Computed values

formula & space group & system & functional & remark & ΔE$_f$ [eV] \\
\hline
ordered LiTa$_{0.5}$Nb$_{0.5}$O$_3$ & R3 & Ta$_{\mathrm{Nb}}^{0}$ center, 40-atom cell, from the pure elements & SevenNet-0 (machine-learned potential) & - & -1.2 \\
ordered W$_{0.5}$Mo$_{0.5}$S$_{0.75}$Te$_{1.25}$ & Pm & Te$_{\mathrm{W}}^{0}$ center (next to 6 Te), 24-atom cell, from the pure elements & LAK & doubtful: it includes the strain energy of another functional's geometry & 4.0 \\